First-principles data

a MnP-type nickel monosilicide(100) slab (7.7 Å film) was studied in PBE, where its density of states within about 0.2 eV of the Fermi level equals 0.556 states/eV per atom. In experiments on bulk ZrO2 (tetragonal, P42/nmc), the band gap is 5.8 eV. Within PBEsol, a tetragonal zirconium(IV) oxide(100) slab (3.6 Å film) is found to have a calculated band gap of 3.53 eV. Within PBEsol, a W₂Si₃Ge(010) slab (Amm2, orthorhombic) (9.1 Å film) is found to have a work function of 4.46 eV. Within PBE, a neutral W-site vacancy (V_W) in a sheet of tungsten(IV) telluride (36-atom cell) is found to have a height between the outermost atoms of 3.731 Å, a mean outward shift of the defect site's first shell of neighbours of -0.123 Å and a largest shift of a host atom of 0.164 Å. NiCu6 (C2/m) was studied in PBE, where its shortest distance between two atoms equals 2.528 Å. an YScInN₃(110) slab (I4mm, tetragonal) (9.5 Å film) was studied in PBE, where its mean distance to the nearest neighbour equals 2.255 Å, its distance between the film's outermost nuclei equals 7.204 Å and its shortest distance between two atoms equals 2.157 Å. Within SevenNet-l3i5+D3(BJ) (machine-learned potential), Hf₃Zr₂S₁₀ (C2/m, monoclinic) (remark: without LO-TO splitting) is found to have a highest zone-center phonon frequency of 344 cm-1. Within WC, a GaAlNP(112̄0) slab (P3m1, trigonal) (5.2 Å film) is found to have an electron affinity of 4.07 eV.